Calculated properties

Calculations on H substituting for O (5-fold site) in Ba4Ta2O9 [P63/m] (1 in 18) with MACE-MPA-0 (machine-learned potential) yield a ΔE_sub of 4.86 eV.